Calculated properties

We ran PBEsol on Ir_Co (site 1 of 3) in rhombohedral Co5 Rh2 (R-3m) (5% Ir doping) and found that its average DOS within approximately ±0.4 eV of the Fermi level is 1.312 states/eV per atom, its electron spin polarization in an energy window around E_F is -28.56 %, its total magnetic moment per cell is 35.02 μB and its largest local magnetic moment (spin contribution) is 1.813 μB. We ran r²SCAN+rVV10 on C15 TiCr2 and found that its average DOS within approximately ±0.4 eV of the Fermi level is 0.597 states/eV per atom. We ran HSE12 on Co3Ag2Cu3 (Cm) and found that its average DOS within approximately ±0.4 eV of the Fermi level is 0.254 states/eV per atom. When L12 Au3Cu is calculated with optB86b-vdW, the average DOS within approximately ±0.4 eV of the Fermi level is 0.295 states/eV per atom.